DFT results

* gaseous MoBr2(CO)2⁺, cation of: dibromodicarbonylmolybdenum: ωB97M-V//ωB97X-D3(BJ) multiplicity of the most stable spin state 2
* interstitially incorporated H close to where the HfO<sub>2</sub>/SiO<sub>2</sub> stack meets a strained Si<sub>0.5</sub>Ge<sub>0.5</sub>(001) layer pseudomorphic to Si, 6.7 Å into the Si0.5Ge0.5 from interface 1, the upper (001) face of Si0.5Ge0.5 against SiO2, bonded to 1 Ge + 1 Si at charge +1, bonded to 1 Si at charge -1: HSE06 (remark: one site in one model) integrated spin density in charge state 0 1 μ_B, shortest bond length of the H atom, to Si, charge state 0 1.6 Å, intrinsic atomic orbital (IAO) partial charge of H in charge state 0 -0.11 e, largest Hirshfeld atomic magnetic moment, on Si, in charge state 0 0.25 μ_B